Simulation summary

Q: What does r2SCAN give for Ti3Ru6AlSi2 in Immm?
A: The atomic volume is 13.4 Å^3/atom.